Computed values

MoCd6 (Fm-3m) by DFT (r2SCAN) -> theoretical band gap 0.00 eV
BaPbSn₂O₆ (Pmm2), under biaxial strain of -1.5% in the (010) plane by TPSS -> theoretical band gap 1.53 eV
AlCl3 (R-3), on the lattice of CoCl3 by hybrid DFT (HSE06) -> theoretical band gap 6.69 eV
Ti₃Co₃GeSi₂ (P6̄), +1.5% [0001] uniaxial strain by WC -> theoretical band gap 0.00 eV
ordered HgSe₀.₇₅S₀.₂₅ (P1̄) by HSE06+D3(BJ) -> theoretical band gap 1.92 eV
HfPtO4 (I41md) by hybrid DFT (HSE06) -> theoretical band gap 2.82 eV
stibivanite-2M (Sb₂VO₅), ferromagnetic order by hybrid DFT (HSE06) -> theoretical band gap 3.43 eV
UO3 (P6/mmm) by r²SCAN+rVV10 -> theoretical band gap 0.57 eV; vs experimental value: UO3 (phase not stated): band gap = 2.3 eV
BaAu₂AlSn (P4/nmm) by DFT (PBEsol) -> theoretical band gap 0.00 eV
SiC₂N₄ (Pn3̄m), under biaxial strain of +2.4% in the (111) plane by hybrid DFT (HSE06) -> theoretical band gap 5.58 eV
Mn₄FeNi₃ (Pmmm), +2% [010] uniaxial strain by vdW-DF2 -> theoretical band gap 0.00 eV
HfTi5Sn4 (P4/m), +1.5% biaxial strain in the (001) plane by DFT (r2SCAN) -> theoretical band gap 0.00 eV
Ba2IrZnO6 (Fm-3m) by DFT (PBEsol) (remark: doubtful: the cells may be in different spin or electronic states, so their differences needn't come from the stated change) -> theoretical band gap 0.00 eV
ordered Cu₂Hf₀.₅Zr₀.₅Se₃ (Pm), +0.8% [010] uniaxial strain by HSE06+D3(BJ) -> theoretical band gap 1.15 eV
C₁₀H₁₅N₃S₈ (P1) by HSE06+D3 -> theoretical band gap 2.57 eV
InCuO (P2₁/m), at 1.5 GPa by MS1 -> theoretical band gap 0.00 eV